Calculated properties

With AM05, we obtain for lanthanum lutetium oxide (11-20) in P3m1, #156 (7.5 Å film) an E_surf of 1.14 J m⁻².

With DFT-LDA, we obtain for Hg at the Ga position (10-fold site) in La3Ga3Al8 in Immm, #71 (1 in 9) (remark: doubtful: it includes the strain energy of another functional's geometry) a substitutional energy of -0.13 eV.

Calculations on LaRh6Sn4 in P-6m2 with r2SCAN meta-GGA yield a mean density of states in a window of roughly ±0.4 eV centred on E_F of 0.456 states/eV per atom.

Calculations on Sn substituting for Sb (site 3 of 3) in Ga7AsSb6 in Imm2 (1 in 12) with SCAN+rVV10 (remark: doubtful: it includes the strain energy of another functional's geometry) yield a substitutional energy of 0.56 eV.

Calculations on a (110) film of MnPd4Cu4 (about 11 Å thick (on the ordered crystal's own axes), with Zn for the outermost Cu) with DFT (PBEsol) yield a work function of 4.78 eV.

With DFT (PBEsol), we obtain for Au8Ga2Sb in C2/m, #12 a lattice constant a of 16.16 Å, a b-axis length of 3.835 Å, a c-axis length of 6.550 Å, a ρ_calc of 15.60 g/cm3, a mean nearest-neighbour (NN) spacing of 2.710 Å and a lattice angle β of the conventional cell of 105.5 degrees.

With r2SCAN+SOC, we obtain for Mg2PdAu8 (110) in C2/m, #12 (11.6 Å film) a work function of 4.47 eV.

Calculations on Y8O5N in C222, #21 with r2SCAN meta-GGA yield a mean density of states in a window of roughly ±0.4 eV centred on E_F of 0.551 states/eV per atom and a mixing energy relative to Y4N3 and Y4O3 in the I4/mmm structure of -12.89 meV atom⁻¹.